Computed values

r2SCAN+rVV10 gives orthorhombic AgLaCaTe<sub>2</sub>Se [Cmcm, orthorhombic] (for T = 300 K) a median phonon MFP for thermal transport of 9.0 nm, a median group velocity of heat-carrying phonons of 1.6 km s⁻¹ and a median relaxation time of heat-carrying phonons of 5.3 ps.